Calculated properties

At the transition-state theory on rev-vdW-DF2//r2SCAN+rVV10 level, dicarbonyl(cyclopentadienyl)cobalt adsorbed on a full inhibitor layer of aniline (bound by aniline → C6H6N* + ½ H2; 1.9 per nm²) on bare Ru(0001) surface (1.57 nm² of surface per supercell) (remark: not checked against measurements; with estimated vibrations) shows an activation energy for molecular desorption from the Arrhenius equation at 250 °C of 2.82 eV, a log10[k_des,mol (s⁻¹)] at 150 °C of -15.0, a log10[k_des,mol (s⁻¹)] at 250 °C of -8.6 and a log10[k_des,mol (s⁻¹)] at 350 °C of -4.2.
According to RPBE, sulfur at the Σ7 (111) twist boundary in face-centered cubic copper (one solute per 1.16 nm² of boundary area) (remark: only its sign in r2SCAN was checked against measurements) has a change in ideal work of separation per segregant atom, Rice-Wang thermodynamic model, segregant at its most favourable site on either fracture surface (negative if embrittling) of -1.56 eV.
According to HSE06 on r2SCAN geometries, an In atom (bonded to 5 O; 3.81 Å from the defect) at an O vacancy holding one H (charge +1; as H on metal; the missing O was bonded to 2 Ga and 1 Zn; nearest metals Ga at 1.7 Å, Zn at 1.8 Å, Ga at 2.8 Å, Zn at 3.4 Å and Ga at 3.7 Å) in InGaZnO₄ (amorphous, low density, 5.24 g/cm³) (remark: such values missed their lab check, which had only other elements; a learned potential made the glass; the structure isn't a minimum in HSE06; includes a lasting rearrangement of the glass) has a ¹¹⁵In quadrupole coupling C_Q (eQV_zz/h) of 163 MHz.
At the HSE06 + one-dimensional multiphonon theory level, a K(Ga) center in hexagonal GaN (net spin moment: 1 μB for charge -1, 0 μB for charge -2) (remark: such values missed their lab check badly, and real capture can be far faster) shows a direct nonradiative multiphonon electron capture cross section at T = 300 K, initial charge state -1 of 8.5e-21 cm², a direct nonradiative multiphonon electron capture cross section at T = 150 K, initial charge state -1 of 6.1e-22 cm², a direct nonradiative multiphonon electron capture cross section at T = 450 K, initial charge state -1 of 5.2e-20 cm², an electron capture coefficient Cn at 300 K by direct multiphonon capture, initial charge state -1 of 2.2e-13 cm³/s and an apparent activation energy for thermally activated electron capture, from σn(T) near 300 K, capture at charge -1 of 0.11 eV.
At the HSE06-D3(BJ)//r2SCAN+rVV10 level, the reaction Y(CH3)2* + F* + Al(CH3)3(g) → Y(CH3)3* + AlF(CH3)2(g) at a top Y atom (originally bonded to 3 O and 3 F) on fluorinated bixbyite Y₂O₃(111), F areal density 3.1 × 10¹⁴ cm⁻² (periodic surface cell, 1.94 nm² in area) (remark: not checked against measurements; a state may be metastable) shows a reaction energy of the ligand's uptake of 0.91 eV.
At the scalar-relativistic Hartree-Fock level, a neutral I atom interacting with a neutral Tl atom in vacuum (lowest-lying state found, unrestricted orbitals) (remark: unlike r2SCAN's) shows a twice the total spin projection (2S_z) at 0.9 Å of 2.
According to rev-vdW-DF2, an ordered monolayer of the thiol C11H24OS (R-SH → RS* + ½ H2, R = 11-hydroxyundecyl) on bare TiN(100) surface (remark: not checked against measurements; a small difference, which magnifies errors) has a ΔE per added molecule (3.20 → 3.74 molecules/nm², ΔE < 0 favorable) of -1.9 eV and a ΔE per added molecule (3.74 → 4.48 molecules/nm², ΔE < 0 favorable) of -2.5 eV.
At the r2SCAN+rVV10 level, one W atom on free-standing monolayer 1T-TiS2 with two S vacancies, one in each face and as close as they can be (where it lands) shows a Bader effective charge of W, positive for electron loss of 0.66 e, a m_Hirshfeld(W) of 0.37 μB, a total magnetic moment of 0.08 μB, a shortest W-S distance of 2.30 Å and a shortest W-Ti distance of 2.44 Å.
According to r2SCAN ΔSCF on r2SCAN+rVV10 geometries, a surface Mo atom (bonded to 10 Mo, and to 3 C of the adsorbate; level with the adsorbate-free surface's top heavy atom) beside intact adsorbed aniline on pristine Mo(110) (adsorbate coverage of 0.89 per nm²) (remark: its lab check passed, but had no case like this) has a Mo 3d5/2 core-level binding energy relative to EF (calibrated against one experimental peak) of 227.74 eV, a Mo 3d5/2 chemical shift referenced to the substrate's own Mo 3d5/2 line of -0.15 eV, a Mo 3d5/2 XPS shift due to initial-state effects, measured from the substrate's own peak of -0.07 eV and a ΔBE_final(Mo 3d5/2) vs. substrate peak of -0.08 eV.
According to HSE06 on r2SCAN geometries, an O atom (bonded to 3 Ga; 2.98 Å from the defect) at an O vacancy (charge +2; the missing O was bonded to 3 Ga; nearest metals Ga at 1.8 Å, Ga at 2.1 Å, Ga at 2.3 Å, In at 2.8 Å and Ga at 3.3 Å) in a-InGaZnO (In:Ga:Zn = 1:4:1) (remark: such values missed their lab check; a learned potential made the glass; includes a lasting rearrangement of the glass) has a ¹⁷O quadrupole coupling C_Q (eQV_zz/h) of 6.23 MHz.
At the LAK on r2SCAN geometries level, an O atom (bonded to 1 In and 3 Ga; 2.81 Å from the defect) at interstitial H (charge -1; as H on metal; nearest metals Ga at 1.5 Å, Ga at 2.2 Å, Ga at 2.8 Å, Ga at 3.1 Å and Ga at 3.7 Å) in a-InGaO (In:Ga = 1:2) (remark: such values missed their lab check; a learned potential made the glass; usually not the lowest form at this charge; includes a lasting rearrangement of the glass) shows a ¹⁷O quadrupole coupling C_Q (eQV_zz/h) of -1.70 MHz.
At the PBEsol on HSE06 geometries level, a Si dangling bond (backed by three Si, a centre of the Pb family) (charge 0; spin moment 1 μB; 0.9 Å into the Si from the interface; nearest its centre are Si at 0.0 Å, Si at 2.3 Å and Si at 2.3 Å) in a stack of (001)Si/SiO₂ structure (model no. 3) (remark: atoms' shifts narrowly missed their lab check; one small model of the interface) shows an initial-state contribution to the defect-induced Si 2p binding-energy shift of an atom 0.0 Å from the defect's center of 0.12 eV, a defect-induced ΔEB(Si 2p) (initial state, averaged over 3 atoms 2.3 Å from the defect center) of 0.02 eV, an initial-state contribution to the defect-induced O 1s binding-energy shift of an atom 3.1 Å from the defect's center of -0.01 eV, an initial-state contribution to the defect-induced O 1s binding-energy shift of an atom 3.5 Å from the defect's center of 0.01 eV, an initial-state contribution to the defect-induced Si 2p binding-energy shift of an atom 3.6 Å from the defect's center of -0.01 eV and an initial-state contribution to the defect-induced O 1s binding-energy shift of an atom 3.7 Å from the defect's center of 0.02 eV.
According to HSE06 on r2SCAN+rVV10 geometries, h-BN-like Al₀.₆₇Sc₀.₃₃N with 8.33% Ga substitution on the cation sublattice, layers constrained to be planar (on a wurtzite-phase (0001) template at +3% epitaxial strain, single quasirandom Al₂₈Sc₁₆Ga₄N₄₈ supercell) (remark: not checked against measurements) has an energy of the highest occupied state measured from the wurtzite film's, with the anions as the common reference of 0.81 eV and a lowest unoccupied eigenvalue with the wurtzite film's set to zero (anion alignment) of -0.25 eV.
At the r2SCAN + SOC + Boltzmann transport with a constant mean free path level, D022 TaPd₃ (r2SCAN-optimized geometry) (remark: the same calculation in r2SCAN missed its lab check) shows a Hall carrier concentration nH at 295 K (from the magnitude of the mean RH) of 3.67 ×10²² cm⁻³ and a Hall mobility per nm of mean free path at 295 K of 1.11 cm²/Vs.
At the LAK level, CaRu₂As₂ (I4/mmm, No. 139) (r2SCAN-optimized geometry) shows a mean Fermi velocity vF of 6.39 ×10⁵ m/s.
At the scalar-relativistic PBE0 level, a homonuclear pair of neutral bismuth atoms in isolation (lowest-energy state found, zero impact parameter, as a function of c.m. collision energy) (remark: not checked against measurements; lacks spin-orbit coupling, which matters here) shows an internuclear separation at closest approach for E = 1 eV of 2.143 Å, an internuclear separation at closest approach for E = 3 eV of 2.056 Å, an internuclear separation at closest approach for E = 10 eV of 1.877 Å, an internuclear separation at closest approach for E = 30 eV of 1.644 Å and an internuclear separation at closest approach for E = 100 eV of 1.356 Å.